Task: estimate the DFT-LDA result for the (100) Cl5Cs2Tl surface (No. 107) (11.6 Å thick layer).
Answer: IP 7.03 eV

Task: estimate the HSE result for the (001) surface of InGa2AlS6 (C2/c) (9.3 Å film).
Answer: IP 7.19 eV

Q: What does GGA-PBEsol give for the (110) CdCu2S2SiTe2 surface (No. 42) (8.6 Å thick layer)?
A: The IP is 5.26 eV.

Q: What does HISS give for the (11-20) face of cesium hexafluoroiodate(V) (No. 148) (8.1 Å thick layer)?
A: The IP is 9.01 eV.

Task: estimate the PBE0@PBE result for a 2D sheet of 1T-hafnium disulfide (2-layer).
Answer: IP 7.27 eV

Q: What does r2SCAN+rVV10 give for a 2D sheet of 2H-cadmium iodide (4-layer)?
A: The IP is 6.60 eV.

Task: estimate the TASK result for the (010) HgISbTe surface (No. 8) (8.5 Å thick layer).
Answer: IP 5.25 eV

Q: What does HISS give for a neutral Se vacancy (3-fold site) in a sheet of Mg2Al2S2Se3 (36-atom cell) (remark: doubtful)?
A: The IP is 5.62 eV.

Task: estimate the r²SCAN result for the (11-20) surface of KCuSe (P63/mmc) (6.2 Å film).
Answer: IP 4.28 eV

Q: What does v2-sregTM give for the (001) surface of weissbergite (TlSbS2) (P-1) (11.2 Å film)?
A: The IP is 5.24 eV.

Q: What does GGA-PBEsol give for the (010) surface of KTlCu2Cl4 (I222) (11.0 Å film)?
A: The IP is 5.80 eV.

Task: estimate the r²SCAN result for a sheet of Pt3TeS2Se3 (Cm) (3 layers) (remark: doubtful).
Answer: IP 4.74 eV

Task: estimate the r²SCAN result for the (100) As2In3P surface (No. 119) (8.5 Å thick layer).
Answer: IP 5.22 eV

Task: estimate the GGA-PBEsol result for the (100) surface of Ag2ZnSiO4 (I-4) (12.4 Å film).
Answer: IP 6.30 eV

Task: estimate the EV93 result for the (11-20) surface of GeHfO3 (R3m) (11.5 Å film).
Answer: IP 5.31 eV

Task: estimate the GGA-PBEsol result for the (010) AlAs4BGa2 surface (No. 8) (3.8 Å thick layer).
Answer: IP 5.38 eV

Q: What does r²SCAN give for the (110) Cl6CsV surface (No. 216) (10.6 Å thick layer)?
A: The IP is 7.37 eV.

Q: What does r²SCAN give for a 2D sheet of Br6CaPb2?
A: The IP is 7.31 eV.

Q: What does WC give for the (0001) rhombohedral indium oxide surface (9.7 Å thick layer)?
A: The IP is 7.04 eV.
Experiment gives In2O3 (Ia-3) an ionisation energy of 8.15 eV.

Task: estimate the HSE result for the (111) surface of Rb2PdF6 (Fm-3m) (14.8 Å film).
Answer: IP 8.65 eV

Task: estimate the DFT-LDA result for the (100) surface of Ca2AsH (P4/nmm) (4.4 Å film).
Answer: IP 3.91 eV

Task: estimate the v2-sregTM result for the (100) Ba2Se4Ti surface (No. 139) (12.3 Å thick layer) (remark: doubtful: the cell's symmetry or starting geometry may have kept it from a lower structure).
Answer: IP 4.38 eV

Q: What does HSE give for the (010) surface of AgCdInSe3 (Cm) (8.5 Å film)?
A: The IP is 6.12 eV.

Task: estimate the r²SCAN result for the (010) surface of BaO6Cl2 (Fdd2) (10.0 Å film).
Answer: IP 7.41 eV